Compound & Symmetry & Functional & Result \\
\hline
Fe2PtPd & Pmm2, #25 & PET-OMat-S (machine-learned potential) & shear modulus (VRH average) 67.78 GPa; Young's modulus E in the Hill approximation 172.7 GPa; Poisson's ratio (Voigt–Reuss–Hill average) 0.274; longitudinal acoustic velocity (polycrystalline average) 4.199 km/s; isotropic aggregate V_S 2.343 km/s; θ_D^el 323.1 K \\
KLuSn2O6 & P4/mmm, #123 & MACE-MPA-0 (machine-learned potential) & shear modulus (VRH average) 82.71 GPa; Young's modulus E in the Hill approximation 209.9 GPa; c11 277.0 GPa; c12 74.30 GPa; c13 85.96 GPa; c33 322.6 GPa \\